Calculated properties

Task: estimate the r2SCAN result for a Cu-on-Si substitution (Cu_Si) in SrRhGeSi2 [I4mm] (1 in 10).
Answer: lattice constant c 10.31 Å, mean distance from the doped site to its 4 nearest neighbours 2.587 Å and change in volume per atom -0.194 %

Task: estimate the r2SCAN+D3(BJ) result for Ca2HFBrCl [I2_12_12_1] (remark: doubtful).
Answer: lattice constant c 15.01 Å

Task: estimate the HSE06 result for BaO [P4_2/mnm].
Answer: lattice constant c 4.335 Å, density 4.701 g/cm³, mean distance to the nearest neighbour 2.560 Å and mean distance from Ba to its 4 nearest neighbours 2.566 Å
As measured, BaO (rock salt, Fm-3m) has a density of 5.992 g/cm³ (298 K, X-ray density).

Q: What does r2SCAN+D3(BJ) give for an I-on-Te substitution (I_Te) (site 2 of 5) in ordered PtS0.75Te1.25 [P3m1] (1 in 20) (remark: doubtful)?
A: The lattice constant c is 21.05 Å.

Q: What does PBEsol give for a Br-on-S substitution (Br_S) in Mn2GeS4 [I4_1/amd] (1 in 16)?
A: The lattice constant c is 10.27 Å, the mean distance from the doped site to its 4 nearest neighbours is 2.844 Å and the change in volume per atom is 9.654 %.

Q: What does r2SCAN+rVV10 give for a Bi-on-Se substitution (Bi_Se) (next to 3 As) in Sn2As2Se5 [P-3m1] (1 in 20) (remark: doubtful: the cells may differ in a second way, such as a distortion that only some of them made, so their differences needn't come from the stated change)?
A: The lattice constant c is 16.48 Å and the change in volume per atom is 2.276 %.

Task: estimate the r2SCAN result for a Ga-on-Sn substitution (Ga_Sn) (next to 3 Se and 3 Te) in PbSn2Se2Te [P3m1] (1 in 8) (remark: doubtful: the cells may differ in a second way, such as a distortion that only some of them made, so their differences needn't come from the stated change).
Answer: lattice constant c 10.85 Å and mean distance from the doped site to its 6 nearest neighbours 3.050 Å

Task: estimate the HSE06+D3 result for ZrMo2O8 [P-3m1] (remark: doubtful: two programs disagree under rVV10).
Answer: lattice constant c 6.079 Å

Task: estimate the r2SCAN result for a Pd-on-Ge substitution (Pd_Ge) in chalcopyrite CdGeP2 (25% Pd).
Answer: lattice constant c 10.94 Å, mean distance from the doped site to its 4 nearest neighbours 2.315 Å and change in volume per atom -0.621 %

Task: estimate the r2SCAN+rVV10 result for a Co-on-Te substitution (Co_Te) in InSiTe3 [P-31m] (1 in 18).
Answer: lattice constant c 7.227 Å, mean distance from the doped site to its nearest neighbour 2.444 Å and change in volume per atom -2.381 %

Task: estimate the r2SCAN result for a Sb-on-As substitution (Sb_As) (4-fold site) in YCuAs2 [C2/m] (1 in 16).
Answer: lattice constant c 10.37 Å, mean distance from the doped site to its 4 nearest neighbours 2.614 Å and change in volume per atom 1.995 %

Task: estimate the r2SCAN+D3(BJ) result for S substituting for Se in 1T-VSe2 [P-3m1] (1 in 18) (remark: doubtful: the cells may differ in a second way, such as a distortion that only some of them made, so their differences needn't come from the stated change).
Answer: lattice constant c 6.028 Å and change in volume per atom -0.560 %